Measurements on unstrained TiFeO3 (ilmenite, R-3) find an ordered moment of 4 μB (for Fe). ilmenite (TiFeO3) (biaxially strained by -2.4% in the (0001) plane) was studied in DFT (LDA), where its mean density of states in a window of roughly ±0.2 eV centred on E_F equals 0.364 states/eV per atom, its spin polarization P close to the Fermi level equals -100 %, its highest spin magnetic moment among all atomic sites equals 3.612 μ_B, its strain-induced change in total energy equals 14.15 meV atom⁻¹ and its mean in-plane stress σ_∥ (positive = tensile) equals -9.758 GPa.

Within DFT-PBE, monoclinic Co2SnBi (P21, monoclinic) (at 4 gigapascals) is found to have a mean density of states in a window of roughly ±0.2 eV centred on E_F of 1.046 states/eV per atom.

BaHfZn2 (P4/mmm) (-1% uniaxial strain along [110]) was studied in DFT (LDA), where its mean density of states in a window of roughly ±0.2 eV centred on E_F equals 0.641 states/eV per atom and its average band velocity magnitude at E_F equals 4.035 10⁵ m/s.

Within LAK, hexagonal ordered Hf0.5Ti0.5N (P-6m2, hexagonal) is found to have a mean density of states in a window of roughly ±0.2 eV centred on E_F of 0.264 states/eV per atom.

Within DFT-r2SCAN, cubic NiAl (P213, cubic) is found to have a mean density of states in a window of roughly ±0.2 eV centred on E_F of 0.273 states/eV per atom.

Within DFT-PBE, MoZrN2 (P-6m2) is found to have a mean density of states in a window of roughly ±0.2 eV centred on E_F of 0.501 states/eV per atom.

VTiGeSi3 (C2) was studied in DFT-PBE, where its mean density of states in a window of roughly ±0.2 eV centred on E_F equals 0.350 states/eV per atom.

Within DFT-PBEsol, tetragonal RuNiCu (I4mm, tetragonal) (constrained to the CoNiCu lattice) is found to have a mean density of states in a window of roughly ±0.2 eV centred on E_F of 1.069 states/eV per atom, an average band velocity magnitude at E_F of 3.243 10⁵ m/s, an intraband plasma frequency ω_p (isotropic average) of 6.116 eV, a free-carrier plasma energy in the ab plane of 6.545 eV, a free-carrier plasma energy in the c direction of 5.151 eV and an orientationally averaged ρλ figure of merit of 5.510 10⁻¹⁶ Ω m².